Simulation summary

crystal & space group & system & theory & remark & result \\
\hline
MgScGaSnN$_4$ & Pm, no. 6 & +3.6% isotropic strain within the (100) plane & DFT-PBEsol & doubtful & mean high-frequency relative permittivity 6.741 \\
ordered Si$_{0.5}$Ge$_{0.4}$Sn$_{0.1}$ & R3m, no. 160 & - & PET-OMAD-S (machine-learned potential) & - & incompressibility 71 GPa \\
Si$_7$C & P-43m, no. 215 & - & DFT-r2SCAN & - & G$_H$ 81.70 GPa; E$_{VRH}$ 197.5 GPa; single-crystal elastic constant C11 197.1 GPa; single-crystal elastic constant C12 70.91 GPa; single-crystal elastic constant C44 97.12 GPa \\
ordered Hf$_{0.5}$Zr$_{0.5}$N & C2/m, no. 12 & under +3.6% shear between [100] and [010] & DFT-PBEsol & - & density of states within about 0.2 eV of the Fermi energy 0.248 states/eV per atom; ΔE vs. the undeformed cell 6.772 meV/atom; τ 5.222 GPa \\
MgZn$_2$O$_3$ & Cm, no. 8 & -1% isotropic strain within the (010) plane & DFT-PBE & - & V/N 12.2 Å^3/atom \\
NbReS$_4$ & P-6m2, no. 187 & - & vdW-DF-cx & - & density of states within about 0.2 eV of the Fermi energy 0.746 states/eV per atom; spin polarisation of the electronic states near the Fermi level 3.99 %; largest single-site spin moment (m$_{max}$) 0.092 μB \\
LaH$_2$F & P6/mmm, no. 191 & - & SevenNet-0 (machine-learned potential) & - & formation energy from the elements -1.69 eV/atom \\
ordered Ca$_{0.5}$Sr$_{0.5}$NbO$_3$ & Pmm2, no. 25 & - & DFT-PBE & - & density of states within about 0.2 eV of the Fermi energy 0.265 states/eV per atom \\
Fe$_3$Co$_2$Pt & P-3m1, no. 164 & - & SevenNet-0 (machine-learned potential) & - & V/N 12.3 Å^3/atom \\
Li9Si4 & P63/mmc & - & DFT-PBE & - & V/N 15.1 Å^3/atom \\
ScIrSb & P-62m, no. 189 & - & PET-MAD-S 1.6 (machine-learned potential) & - & frequency of the lowest Γ-point optical mode (negative values denote imaginary frequencies) -60.32 cm-1 \\
MoFe$_2$Al & I4/mmm, no. 139 & - & DFT (LDA) & doubtful: it includes the strain energy of another functional's geometry & formation energy from the elements -0.28 eV/atom \\
TiNiSi$_2$ & P4/mmm, no. 123 & +0.8% strain applied along the [001] axis & DFT-PBEsol & - & strain averaged over the two transverse directions -0.242 % \\
MnCd$_4$S$_5$ & P3m1, no. 156 & - & SevenNet-l3i5 (machine-learned potential) & - & G$_H$ 14.18 GPa; E$_{VRH}$ 39.17 GPa; single-crystal elastic constant C11 74.03 GPa; single-crystal elastic constant C12 48.10 GPa; single-crystal elastic constant C13 41.04 GPa; single-crystal elastic constant C33 86.47 GPa \\
CeLaRu$_4$ & F-43m, no. 216 & - & LDA (VWN) & - & calculated E$_{gap}$ 0.00 eV \\
Li$_2$AgAuPd$_2$O$_4$ & Pmm2, no. 25 & -1% isotropic strain within the (100) plane & DFT-PBE & doubtful: the gap is so narrow that the bands may be inverted & electron effective mass 0.86 m₀ \\